Relaxed structures from a DFT study of a free-standing 1.3 nm thick (110) film of Al3Sc (Pm-3m); 9 atomic layers, both faces Al-terminated, with 4.2 H atoms/nm² adsorbed in an ordered layer on the top face

They can include metastable forms, forms that only their symmetry keeps from distorting, and reference structures, such as a clean host or a free molecule. Many lattices were held, and may come from another functional.

A film (14 Al, 1 H and 4 Sc atoms), relaxed in PBEsol:
19
Lattice="4.0866 0 0 0 5.7793 0 0 0 26.6" pbc="T T F"
Al 2.054 1.41 7.542
Al 2.055 4.383 7.544
Al 0.012 0.009 8.717
Sc 0.011 2.897 8.953
Al 2.055 1.438 10.349
Al 2.055 4.361 10.348
Sc 0.01 0.014 11.816
Al 0.01 2.904 11.784
Al 2.05 1.455 13.258
Al 2.051 4.352 13.263
Al 0.002 0.019 14.733
Sc 0.002 2.893 14.662
Al 2.04 1.489 16.194
Al 2.043 4.357 16.158
Sc 4.077 0.052 17.629
Al 4.082 2.978 17.612
Al 2.067 4.208 19.007
Al 2.007 1.513 19.067
H 0.165 1.259 19.218

A film (14 Al, 1 H and 4 Sc atoms), relaxed in PBEsol:
19
Lattice="4.0866 0 0 0 5.7793 0 0 0 26.6" pbc="T T F"
Al 2.025 1.392 7.581
Al 2.027 4.364 7.583
Al 4.07 5.768 8.753
Sc 4.07 2.878 8.988
Al 2.027 1.417 10.382
Al 2.027 4.336 10.382
Al 4.071 2.879 11.814
Sc 4.072 5.768 11.844
Al 2.029 1.429 13.284
Al 2.03 4.326 13.288
Sc 4.071 2.867 14.683
Al 4.072 5.774 14.755
Al 2.027 1.464 16.212
Al 2.03 4.333 16.177
Sc 4.064 0.028 17.649
Al 4.076 2.955 17.627
Al 2.065 4.186 19.02
Al 1.992 1.489 19.076
H 0.183 1.194 19.264

A film (14 Al, 1 H and 4 Sc atoms), relaxed in PBEsol:
19
Lattice="4.0866 0 0 0 5.7793 0 0 0 26.6" pbc="T T F"
Al 2.023 1.41 7.499
Al 2.023 4.379 7.499
Al 4.066 0.005 8.668
Sc 4.066 2.895 8.907
Al 2.023 1.433 10.302
Al 2.023 4.356 10.302
Sc 4.066 0.005 11.746
Al 4.066 2.895 11.749
Al 2.023 1.441 13.213
Al 2.023 4.349 13.213
Al 4.066 0.005 14.659
Sc 4.066 2.895 14.666
Al 2.023 1.465 16.114
Al 2.023 4.324 16.114
Sc 4.066 0.005 17.532
Al 4.066 2.895 17.643
Al 2.023 1.481 18.965
Al 2.023 4.308 18.965
H 2.023 2.895 20.099

A film (14 Al, 1 H and 4 Sc atoms), relaxed in r2SCAN:
19
Lattice="4.0866 0 0 0 5.7793 0 0 0 26.6" pbc="T T F"
Al 2.023 1.396 7.482
Al 2.023 4.394 7.482
Al 4.066 0.005 8.652
Sc 4.066 2.895 8.891
Al 2.023 1.432 10.291
Al 2.023 4.357 10.291
Sc 4.066 0.005 11.737
Al 4.066 2.895 11.745
Al 2.023 1.439 13.212
Al 2.023 4.351 13.212
Al 4.066 0.005 14.658
Sc 4.066 2.895 14.675
Al 2.023 1.461 16.118
Al 2.023 4.328 16.118
Sc 4.066 0.005 17.552
Al 4.066 2.895 17.651
Al 2.023 1.506 18.98
Al 2.023 4.283 18.98
H 2.023 2.895 20.124

A film (14 Al, 1 H and 4 Sc atoms), relaxed in PBEsol:
19
Lattice="4.0866 0 0 0 5.7793 0 0 0 26.6" pbc="T T F"
Al 2.009 1.348 7.588
Al 2.011 4.32 7.59
Al 4.054 5.725 8.761
Sc 4.058 2.834 8.997
Al 2.017 1.371 10.392
Al 2.017 4.292 10.392
Al 4.065 2.833 11.825
Sc 4.067 5.721 11.857
Al 2.026 1.381 13.298
Al 2.027 4.279 13.303
Sc 4.07 2.819 14.698
Al 4.071 5.725 14.771
Al 2.03 1.413 16.227
Al 2.034 4.28 16.197
Al 4.085 2.904 17.647
Sc 4.073 5.757 17.67
Al 2.08 4.135 19.04
Al 2.006 1.437 19.088
H 0.227 1.092 19.317

A film (14 Al, 1 H and 4 Sc atoms), relaxed in r2SCAN:
19
Lattice="4.0866 0 0 0 5.7793 0 0 0 26.6" pbc="T T F"
Al 2.025 1.332 7.564
Al 2.026 4.335 7.566
Al 4.069 5.723 8.731
Sc 4.068 2.834 8.971
Al 2.024 1.367 10.374
Al 2.024 4.296 10.372
Al 4.067 2.832 11.815
Sc 4.067 5.719 11.847
Al 2.021 1.381 13.293
Al 2.024 4.283 13.299
Sc 4.062 2.823 14.697
Al 4.062 5.73 14.774
Al 2.015 1.423 16.239
Al 2.021 4.284 16.208
Al 4.074 2.917 17.653
Sc 4.056 5.769 17.699
Al 1.964 1.464 19.108
Al 2.078 4.127 19.058
H 0.283 1.024 19.396
